DFT results

crystal, case, theory, remark, oxygen-17 quadrupolar coupling C_Q [MHz]
low-density a-InGaZnO₄ model with ρ = 5.24 g·cm⁻³, "O atom (bonded to 2 In and 1 Ga; 3.86 Å from the defect) at an O vacancy (charge +2; the missing O was bonded to 1 In and 3 Zn; nearest metals In at 2.2 Å, Zn at 2.3 Å, Zn at 2.4 Å, Zn at 2.5 Å and Ga at 3.6 Å)", LAK on r²SCAN geometries, such values missed their lab check; a learned potential made the glass; includes a lasting rearrangement of the glass, 4.95